DFT results

With r2SCAN, we obtain for a single H2O inserted into amorphous In-Ga-Zn oxide (5:1:6 cation ratio) as an intact molecule or an OH pair (charge 0, as two hydroxyls, with O bonded to Zn at 1.99 Å, In at 2.30 Å, In at 2.47 Å, and O bonded to Zn at 2.01 Å, Zn at 2.03 Å, In at 2.16 Å) (remark: a learned potential made the glass) a wavenumber of the highest harmonic normal mode of the defect in a frozen host of 3721 cm-1 and a mean q_Bader of that O of -1.27 e.
Calculations on oxygen interstitial in a-In2O3 (charge -2, as an oxide ion, with O bonded to In at 2.06 Å, In at 2.13 Å, In at 2.23 Å, In at 2.36 Å) with r2SCAN (remark: a learned potential made the glass) yield a wavenumber of the highest harmonic normal mode of the defect in a frozen host of 604 cm-1 and a Bader effective charge of that O of -1.26 e.
Calculations on Cl on O's site in amorphous In-Ga oxide (In:Ga = 1:5) (charge -1, as a chloride ion, with two electrons trapped near it, with Cl bonded to Ga at 2.29 Å, Ga at 2.31 Å) with r2SCAN (remark: a learned potential made the glass) yield a wavenumber of the highest harmonic normal mode of the defect in a frozen host of 289 cm-1 and a Bader effective charge of that Cl of -0.63 e.
With r2SCAN, we obtain for fluorine interstitial (F_i) in a-In-Ga-Zn-O with In:Ga:Zn = 10:1:1 (charge: -1, species: fluoride, F neighbors: In 2.16 Å, In 2.23 Å, In 2.34 Å) (remark: a learned potential made the glass) a wavenumber of the highest harmonic normal mode of the defect in a frozen host of 368 cm-1 and a Bader effective charge of that F of -0.80 e.
With r2SCAN, we obtain for fluorine interstitial (F_i) in low-density amorphous InGaZnO4, density 5.53 g/cc (charge -1, as a fluoride ion, with F bonded to Zn at 1.99 Å, In at 2.22 Å, Zn at 2.25 Å, In at 2.52 Å) (remark: a learned potential made the glass) a wavenumber of the highest harmonic normal mode of the defect in a frozen host of 416 cm-1 and a Bader effective charge of that F of -0.80 e.
Calculations on fluorine interstitial (F_i) in a-In-Ga-Zn-O with In:Ga:Zn = 3:1:1 (charge: -1, species: fluoride, F neighbors: In 2.23 Å, In 2.35 Å, In 2.53 Å) with r2SCAN (remark: a learned potential made the glass) yield a wavenumber of the highest harmonic normal mode of the defect in a frozen host of 314 cm-1 and a Bader effective charge of that F of -0.82 e.
Calculations on fluorine interstitial (F_i) in a-In-Ga-Zn-O with In:Ga:Zn = 5:1:3 (charge state -1, fluoride ion, bond lengths F–In 2.17 Å, F–Zn 2.20 and 2.23 Å) with r2SCAN (remark: a learned potential made the glass) yield a wavenumber of the highest harmonic normal mode of the defect in a frozen host of 346 cm-1 and a Bader effective charge of that F of -0.80 e.
Calculations on N_O in amorphous Ga-Zn oxide (Ga:Zn = 5:1) (charge -1, as a nitride ion, with N bonded to Ga at 1.84 Å, Ga at 1.87 Å, Zn at 1.95 Å, Ga at 2.03 Å) with r2SCAN (remark: a learned potential made the glass) yield a wavenumber of the highest harmonic normal mode of the defect in a frozen host of 747 cm-1 and a Bader effective charge of that N of -1.63 e.
With r2SCAN, we obtain for F on O's site in amorphous Ga2O3 (charge +1, as a fluoride ion, with F bonded to Ga at 1.94 Å, Ga at 1.96 Å, Ga at 2.19 Å) (remark: a learned potential made the glass) a wavenumber of the highest harmonic normal mode of the defect in a frozen host of 405 cm-1 and a Bader effective charge of that F of -0.79 e.
With r2SCAN, we obtain for N_O in amorphous In-Ga oxide (In:Ga = 1:1) (charge -1, as a nitride ion, with N bonded to Ga at 1.85 Å, Ga at 1.92 Å, In at 2.13 Å, In at 2.13 Å) (remark: a learned potential made the glass) a wavenumber of the highest harmonic normal mode of the defect in a frozen host of 775 cm-1 and a Bader effective charge of that N of -1.56 e.
With r2SCAN, we obtain for fluorine substituting for oxygen in amorphous indium gallium zinc oxide (In:Ga:Zn = 1:1:2) (charge -1, as a fluoride ion, with two electrons trapped near it, with F bonded to In at 2.06 Å, Zn at 2.17 Å, Zn at 2.21 Å) (remark: a learned potential made the glass; in a larger cell the conduction band may take its electrons; the ion has left its site, so it's more like an interstitial near a neutral vacancy) a wavenumber of the highest harmonic normal mode of the defect in a frozen host of 438 cm-1 and a Bader effective charge of that F of -0.78 e.
With r2SCAN, we obtain for nitrogen substituting for oxygen in amorphous indium gallium zinc oxide (In:Ga:Zn = 1:4:1) (charge -1, as a nitride ion, with N bonded to Ga at 1.85 Å, Ga at 1.87 Å, Zn at 1.99 Å, Ga at 2.00 Å) (remark: a learned potential made the glass) a wavenumber of the highest harmonic normal mode of the defect in a frozen host of 773 cm-1 and a Bader effective charge of that N of -1.61 e.
With r2SCAN, we obtain for fluorine substituting for oxygen in amorphous indium gallium zinc oxide (In:Ga:Zn = 2:1:1) (charge -1, as a fluoride ion, with two electrons trapped near it, with F bonded to In at 2.22 Å, In at 2.25 Å, Zn at 2.25 Å) (remark: a learned potential made the glass; in a larger cell the conduction band may take its electrons) a wavenumber of the highest harmonic normal mode of the defect in a frozen host of 329 cm-1 and a Bader effective charge of that F of -0.81 e.
Calculations on Cl on O's site in amorphous In-Ga-Zn oxide (In:Ga:Zn = 3:2:1) (charge -1, as a chloride ion, with two electrons trapped near it, with Cl bonded to Ga at 2.65 Å, In at 2.81 Å, In at 2.89 Å) with r2SCAN (remark: a learned potential made the glass; the ion has left its site, so it's more like an interstitial near a neutral vacancy; in a larger cell the conduction band may take its electrons) yield a wavenumber of the highest harmonic normal mode of the defect in a frozen host of 221 cm-1 and a Bader effective charge of that Cl of -0.72 e.
Calculations on Cl_O in amorphous In-Zn oxide (In:Zn = 5:1) (charge -1, as a chloride ion, with two electrons trapped near it, with Cl bonded to Zn at 2.33 Å, In at 2.64 Å, In at 2.80 Å) with r2SCAN (remark: a learned potential made the glass; in a larger cell the conduction band may take its electrons) yield a wavenumber of the highest harmonic normal mode of the defect in a frozen host of 235 cm-1 and a Bader effective charge of that Cl of -0.68 e.
Calculations on N_O in amorphous Ga-Zn oxide (Ga:Zn = 1:5) (charge -1, as a nitride ion, with N bonded to Zn at 1.88 Å, Zn at 1.89 Å, Zn at 1.94 Å, Zn at 1.96 Å) with r2SCAN (remark: a learned potential made the glass) yield a wavenumber of the highest harmonic normal mode of the defect in a frozen host of 632 cm-1 and a Bader effective charge of that N of -1.46 e.
Calculations on oxygen interstitial (O_i) in a-In-Ga-Zn-O with In:Ga:Zn = 2:3:1 (charge -2, as an oxide ion, with O bonded to Ga at 1.88 Å, Ga at 1.93 Å, In at 2.29 Å, In at 2.44 Å) with r2SCAN (remark: a learned potential made the glass) yield a wavenumber of the highest harmonic normal mode of the defect in a frozen host of 600 cm-1 and a Bader effective charge of that O of -1.33 e.
With r2SCAN, we obtain for Cl on O's site in amorphous In-Ga oxide (In:Ga = 3:1) (charge +1, as a chloride ion, with Cl bonded to Ga at 2.33 Å, Ga at 2.67 Å, In at 2.80 Å, In at 2.91 Å) (remark: a learned potential made the glass) a wavenumber of the highest harmonic normal mode of the defect in a frozen host of 279 cm-1 and a Bader effective charge of that Cl of -0.67 e.
With r2SCAN, we obtain for oxygen interstitial (O_i) in a-In-Ga-Zn-O with In:Ga:Zn = 2:1:2 (charge -2, as an oxide ion, with O bonded to Zn at 1.95 Å, Zn at 1.98 Å, Ga at 2.03 Å, In at 2.29 Å) (remark: a learned potential made the glass) a wavenumber of the highest harmonic normal mode of the defect in a frozen host of 565 cm-1 and a Bader effective charge of that O of -1.29 e.
Calculations on F on O's site in amorphous In-Zn oxide (In:Zn = 1:3) (charge -1, as a fluoride ion, with two electrons trapped near it, with F bonded to Zn at 2.04 Å, In at 2.25 Å, Zn at 2.39 Å, In at 2.52 Å) with r2SCAN (remark: a learned potential made the glass; in a larger cell the conduction band may take its electrons) yield a wavenumber of the highest harmonic normal mode of the defect in a frozen host of 332 cm-1 and a Bader effective charge of that F of -0.83 e.